- bare GaAs(110) surface, Cl atom (bonded to Hf; one of 2 alike) of intact adsorbed HfCl4, at a coverage of 0.74/nm²: HSE06 ΔSCF on r²SCAN+rVV10 geometries (remark: its lab check passed, but had no case like this) Cl 2p3/2 BE (vs. E_vac of the adsorbate-free surface, one-point calibration to experiment) 203.76 eV
- amorphous Si3N4 with 4.3 NH2 and 4.3 NH per nm², Cl atom (no bond to the surface; accepting 3 H bonds from N) of reacted HCl (split into Cl (with no bond to the surface) and H (on N)), coverage 0.86 per nm²: PBEsol ΔSCF on r²SCAN+rVV10 geometries (remark: its lab check passed, but had no case like this; one small patch, and a learned potential made the glass; the surface is metastable, as it has a lower form; other products may be lower) Cl 2p3/2 BE (vs. E_vac of the adsorbate-free surface, one-point calibration to experiment) 201.01 eV